crystal, space group, case, functional, remark, formation energy [eV/atom]
Rh4As4Te3Se, "R3, No. 146", -, HSE, -, -0.73
Ta2V2Cr7WMo4, "I-42m, No. 121", -, vdW-DF-cx, doubtful: it includes the strain energy of another functional's geometry, 0.03
Ta6OsRu, "C2/m, No. 12", -, HSE, -, -0.36
Cd2Si2P3As, "C2, No. 5", -, DFT-LDA, doubtful: it includes the strain energy of another functional's geometry, -0.17
Li3TaNb2Co3Al3, "Cc, No. 9", -, HSE, doubtful: the cell isn't fully relaxed, -0.07
HfRe2S3Se2Te, "Cm, No. 8", -, rev-vdW-DF2, -, -0.70
V6Cr2Mo3In, "Immm, No. 71", -, SevenNet-l3i5 (machine-learned potential), -, -0.05
HfNiAuAl, "P-3m1, No. 164", -, r²SCAN, -, -0.61
WSSe, Pnma, "sheet, 1 layer", rVV10, -, -0.59
Co3GaAl2, "P4/mmm, No. 123", -, MACE-MPA-0 (machine-learned potential), -, -0.50
Cu2MoBr6, "R-3, No. 148", "2D sheet, 1-layer-thick film", HSE06+D3(BJ), doubtful: it includes the strain energy of another functional's geometry, -0.57
NbV3Cr2Co2, "I4mm, No. 107", -, r²SCAN, doubtful, -0.04
BiInSb2Te6, "Pm, No. 6", -, r2SCAN+rVV10, doubtful: it includes the strain energy of another functional's geometry, -0.23
U4B3C5, "Pmm2, No. 25", -, GGA-PBEsol, -, -0.38
Ti2WP2, "P4/mbm, No. 127", -, DFT-LDA, -, -1.00
Sr3In4Ga2, "C2/m, No. 12", -, r2SCAN+SOC, doubtful: it includes the strain energy of another functional's geometry, -0.55